Computed values

At the r²SCAN with spin–orbit coupling level, n-type carriers in CaAl2O4-II shows a Seebeck coefficient at 300 K (doping 1e+18 per cm³) of -386 μV/K, a Seebeck coefficient at 300 K (doping 1e+19 per cm³) of -197 μV/K and a Seebeck coefficient at 300 K (doping 1e+20 per cm³) of -60 μV/K.
According to HSE06 with spin–orbit coupling, holes in PbO (space group Pnma) has a Seebeck coefficient at 300 K (doping 1e+18 per cm³) of 570 μV/K, a Seebeck coefficient at 300 K (doping 1e+19 per cm³) of 373 μV/K, a Seebeck coefficient at 300 K (doping 1e+20 per cm³) of 185 μV/K and a Seebeck coefficient at 300 K (doping 1e+21 per cm³) of 78 μV/K.
At the r²SCAN with spin–orbit coupling level, electrons in LaInWO6 (space group P-31c) shows a Seebeck coefficient at 300 K (doping 1e+18 per cm³) of -495 μV/K, a Seebeck coefficient at 300 K (doping 1e+19 per cm³) of -300 μV/K, a Seebeck coefficient at 300 K (doping 1e+20 per cm³) of -127 μV/K and a Seebeck coefficient at 300 K (doping 1e+21 per cm³) of -51 μV/K.
According to HSE06 with spin–orbit coupling, positive charge carriers (holes) in BaTe (barium telluride) (space group No. 221) has a Seebeck coefficient at 300 K (doping 1e+18 per cm³) of 473 μV/K, a Seebeck coefficient at 300 K (doping 1e+19 per cm³) of 279 μV/K, a Seebeck coefficient at 300 K (doping 1e+20 per cm³) of 119 μV/K and a Seebeck coefficient at 300 K (doping 1e+21 per cm³) of 43 μV/K.
According to r²SCAN with spin–orbit coupling, n-type carriers in As2Se2S (space group No. 12) (remark: The undoped crystal's own electrons and holes change the coefficient by 10 μV/K or more up to 10¹⁸ per cm³ at 900 K, and the second set's often at heavier doping and lower temperature too. Those values hang on the gap, and on giving electrons and holes the same relaxation time. r2SCAN usually makes a gap too narrow. HSE06 gives these bands a gap of 1.08 eV) has a Seebeck coefficient at 300 K (doping 1e+18 per cm³) of -426 μV/K, a Seebeck coefficient at 300 K (doping 1e+19 per cm³) of -235 μV/K, a Seebeck coefficient at 300 K (doping 1e+20 per cm³) of -81 μV/K and a Seebeck coefficient at 300 K (doping 1e+21 per cm³) of -26 μV/K.
At the r²SCAN with spin–orbit coupling level, n-type carriers in Y4N2Se2S (space group No. 12) shows a Seebeck coefficient at 300 K (doping 1e+18 per cm³) of -588 μV/K, a Seebeck coefficient at 300 K (doping 1e+19 per cm³) of -390 μV/K, a Seebeck coefficient at 300 K (doping 1e+20 per cm³) of -196 μV/K and a Seebeck coefficient at 300 K (doping 1e+21 per cm³) of -32 μV/K.
At the HSE06 with spin–orbit coupling level, holes in MgZnS2 (space group Cm) shows a Seebeck coefficient at 300 K (doping 1e+18 per cm³) of 613 μV/K, a Seebeck coefficient at 300 K (doping 1e+19 per cm³) of 417 μV/K, a Seebeck coefficient at 300 K (doping 1e+20 per cm³) of 231 μV/K and a Seebeck coefficient at 300 K (doping 1e+21 per cm³) of 91 μV/K.
According to r²SCAN with spin–orbit coupling, n-type carriers in FeGeS (space group No. 14) (remark: The undoped crystal's own electrons and holes change the coefficient by 10 μV/K or more up to 10¹⁹ per cm³ at 600 K and up to 10²⁰ at 900 K, and the second set's often at heavier doping and lower temperature too. Those values hang on the gap, and on giving electrons and holes the same relaxation time. r2SCAN usually makes a gap too narrow) has a Seebeck coefficient at 300 K (doping 1e+18 per cm³) of -621 μV/K, a Seebeck coefficient at 300 K (doping 1e+19 per cm³) of -424 μV/K, a Seebeck coefficient at 300 K (doping 1e+20 per cm³) of -233 μV/K and a Seebeck coefficient at 300 K (doping 1e+21 per cm³) of -84 μV/K.
According to HSE06 with spin–orbit coupling, electrons in CaLaGaO4 (space group Pnma) has a Seebeck coefficient at 300 K (doping 1e+18 per cm³) of -396 μV/K, a Seebeck coefficient at 300 K (doping 1e+19 per cm³) of -205 μV/K and a Seebeck coefficient at 300 K (doping 1e+20 per cm³) of -63 μV/K.
According to HSE06 with spin–orbit coupling, positive charge carriers (holes) in NbO(PO4) (space group No. 33) has a Seebeck coefficient at 300 K (doping 1e+18 per cm³) of 699 μV/K, a Seebeck coefficient at 300 K (doping 1e+19 per cm³) of 501 μV/K, a Seebeck coefficient at 300 K (doping 1e+20 per cm³) of 303 μV/K and a Seebeck coefficient at 300 K (doping 1e+21 per cm³) of 110 μV/K.
At the HSE06 with spin–orbit coupling level, positive charge carriers (holes) in dolomite-type CaSn(BO3)2 shows a Seebeck coefficient at 300 K (doping 1e+18 per cm³) of 763 μV/K, a Seebeck coefficient at 300 K (doping 1e+19 per cm³) of 564 μV/K, a Seebeck coefficient at 300 K (doping 1e+20 per cm³) of 367 μV/K and a Seebeck coefficient at 300 K (doping 1e+21 per cm³) of 177 μV/K.
According to HSE06 with spin–orbit coupling, positive charge carriers (holes) in ZnAl2Se3S (space group No. 1) has a Seebeck coefficient at 300 K (doping 1e+18 per cm³) of 601 μV/K, a Seebeck coefficient at 300 K (doping 1e+19 per cm³) of 407 μV/K, a Seebeck coefficient at 300 K (doping 1e+20 per cm³) of 239 μV/K and a Seebeck coefficient at 300 K (doping 1e+21 per cm³) of 103 μV/K.